Computed values

Calculations on Hg8Cd15TcSe16S8 in P1 with r2SCAN+rVV10 yield a shear modulus μ of 13 GPa and a Young's modulus of elasticity of 37 GPa.
Calculations on CoSi₄ in I4/mmm, #139 with r2SCAN meta-GGA yield a shear modulus μ of 100 GPa and a Young's modulus of elasticity of 247 GPa.
Calculations on zircon-type VDyO₄ with r2SCAN+rVV10 yield a shear modulus μ of 55 GPa and a Young's modulus of elasticity of 147 GPa.
With r2SCAN+U, we obtain for V₁₆RuTi₇O₃₂ in I4̄2m, #121 a shear modulus μ of 62 GPa and a Young's modulus of elasticity of 168 GPa.